Calculated properties

La$_{4}$Ir$_{3}$Zn (Pmm2), ε_[100] = +4.5%, uniaxial by r²SCAN -> longest La bond length in the first coordination shell 3.374 Å, strain averaged over the two transverse directions -1.630 %